First-principles data

At the rev-vdW-DF2//r²SCAN+rVV10 level, the reaction Hf(MeCp)2Me2 → C14H19Hf* + H* (by C-H scission; Hf(MeCp)2Me2 = dimethylbis(methylcyclopentadienyl)hafnium) at a full inhibitor layer of aniline (bound by aniline → C6H6N* + ½ H2; 2.7 per nm²), less one molecule per cell, on clean W(110) (in-plane cell area 1.48 nm²) (remark: not checked against measurements) shows an ETS relative to the separated reactants of -0.41 eV, an ETS − EIS, with the adsorbed state as initial state (IS) of 0.60 eV, an increase in TS energy caused by the inhibitor, relative to the uninhibited surface, each at its best site of 1.65 eV and a reaction energy from the separated reactants to the adsorbed products of -1.40 eV.
At the transition-state theory on r²SCAN+rVV10 level, the reaction [C3H4F3S]* + MoCl5 → Cl* + [C3H4F3S]MoCl4 at a full inhibitor layer of CF3C2H4SH (bound by CF3C2H4SH → C3H4SF3* + ½ H2; 5.6 per nm²) on clean (100)-oriented TiN surface (in-plane cell area 1.78 nm², pressure of the gas 10 Pa) (remark: not checked against measurements; from a constrained structure, not a true saddle; the final products' energy is unknown; the top may be a constrained point on the way into the layer; with estimated vibrations) shows a log10 of the site-normalized net reaction rate in s⁻¹ at 250 °C, with competing channels neglected of -31.3, a log10 of the site-normalized net reaction rate in s⁻¹ at 400 °C, with competing channels neglected of -24.8 and a log10 of the site-normalized net reaction rate in s⁻¹ at 550 °C, with competing channels neglected of -20.7.
According to optB88-vdW//r²SCAN+rVV10, H2 adsorbed on a full inhibitor layer of acetic acid (bound by AcOH → C2H3O2* + ½ H2; 5.2 per nm²) on bare cubic TaN(100), distorted (1.54 nm² cell) (remark: r2SCAN+rVV10 missed its lab check on layers' densities and losses; the ideal slab's distortion is peculiar to this cell) has a molecular adsorption energy (negative if bound) of -0.08 eV.
According to transition-state theory on ωB97M-V//r²SCAN+rVV10, the reaction Mo(CO)6 → Mo(CO)5* + CO at a full inhibitor layer of (dimethylamino)dimethyl(octyl)silane (bound by SiMe2(nOct)(NMe2) + H* → SiC10H23* + C2H7N; 2.8 per nm²) on amorphous SiO2 with 4.1 OH per nm² (1.45 nm² cell, gas at 10 Pa) (remark: not checked against measurements; a higher saddle may lie on the way; an unconfirmed saddle; one patch of a glass that a learned potential made; the separated products may be too high; the slab has a lower form; with estimated vibrations) has a log10 of the site-normalized net reaction rate in s⁻¹ at 150 °C, with competing channels neglected of -22.3, a log10 of the site-normalized net reaction rate in s⁻¹ at 250 °C, with competing channels neglected of -18.2 and a log10 of the site-normalized net reaction rate in s⁻¹ at 350 °C, with competing channels neglected of -15.3.
At the transition-state theory on rev-vdW-DF2//r²SCAN+rVV10 level, the reaction HfCl4 → HfCl3* + Cl* at a full inhibitor layer of 1,2,4-triazole (bound by triazole + OH* → C2H2N3* + H2O; 4.2 per nm²) on amorphous HfO₂ with 6.7 OH/nm² (in-plane cell area 1.19 nm², pressure of the gas 10 Pa) (remark: not checked against measurements; one patch of a glass that a learned potential made; with estimated vibrations) shows a log10 of the surface reaction rate constant relative to the adsorbed state, k in s⁻¹, T = 250 °C of -10.4.
At the r²SCAN+rVV10 level, the reaction Ru(tmm)(CO)3 → C7H5O3Ru* + H* (by C-H scission; Ru(tmm)(CO)3 = tricarbonyl(trimethylenemethane)ruthenium) at a full inhibitor layer of (3-aminopropyl)triethoxysilane (bound by APTES → SiC9H22NO3* + ½ H2; 1.3 per nm²) on clean Ru(0001) (in-plane cell area 1.57 nm²) shows an atoms-in-molecules (AIM) charge of the reacting Ru atom at the transition state of 0.10 e, an atoms-in-molecules (AIM) charge of the reacting C atom at the transition state of -0.34 e and an atoms-in-molecules (AIM) charge of the reacting H atom at the transition state of -0.05 e.
At the r²SCAN+rVV10 level, the reaction Hf(NMe2)4 → C8H23HfN4* + H* (by C-H scission; Hf(NMe2)4 = tetrakis(dimethylamido)hafnium) at a full inhibitor layer of aniline (bound by aniline → C6H6N* + ½ H2; 3.9 per nm²) on clean Cu(100) (in-plane cell area 1.01 nm²) shows an atoms-in-molecules (AIM) charge of the reacting Cu atom at the transition state of 0.08 e, an atoms-in-molecules (AIM) charge of the reacting C atom at the transition state of 0.59 e and an atoms-in-molecules (AIM) charge of the reacting H atom at the transition state of -0.20 e.